[r2SCAN + T-matrix and Boltzmann transport] β-silicon nitride [P63/m], O on the N site, 2c (on the threefold axis) N site, charge -1, no free-carrier scattering, 1e20 defects/cm³, averaged over directions (remark: this method missed its lab check on dopants that give free carriers; the defect's scattering is probably a little low; this method makes the pure crystal's conductivity far too high): lattice thermal conductivity at 300 K (with only the defect's force-constant change) = 114 W/(m K)
[r²SCAN] amorphous multicomponent oxide with In, Ga and Zn cations in a mole ratio of 1:3:2, Zn atom (bonded to 4 O; 3.38 Å from the defect) at interstitial H (charge +1; as a hydroxyl; nearest metals Ga at 2.3 Å, Zn at 2.4 Å, Ga at 3.3 Å, Zn at 3.3 Å and Zn at 3.4 Å) (remark: not checked against measurements; a learned potential made the glass; without the cell's charged background, about 0.2 eV higher per unit of positive charge; with the core hole its sign may differ): initial-state Zn 1s binding-energy shift (relative to its element's mean in the defect-free film) = 0.01 eV, initial-state Zn 1s binding-energy shift (relative to the same atom without the defect) = -0.04 eV
[r²SCAN] GaAl7N8 [Cm], Zn on Al's site, an ordered alloy, on the 2a site with 4 N neighbours at a mean 1.90 Å: distance from the Zn atom to its nearest neighbour, N (charge 0) = 1.96 Å, displacement of the Zn atom from the lattice site (charge 0) = 0.06 Å, distance from the Zn atom to its nearest neighbour, N (charge -1) = 2.02 Å, displacement of the Zn atom from the lattice site (charge -1) = 0.02 Å
[ωB97M-V/SMD//B3LYP-D4 with 12 explicit outer waters] the aqueous equilibrium [Ni(H2O)6]²⁺ + C3H3N2⁻ ⇌ [Ni(C3H4N2)(OH)(H2O)4]⁺ + H2O, ligand, in any protonation state: pyrazole (remark: this method missed its lab check; the method's mean absolute error on like measurements is 1.8 log units): log10 of the binding constant at 25 °C = 10.6, standard Gibbs energy of reaction at 25 °C = -60.8 kJ/mol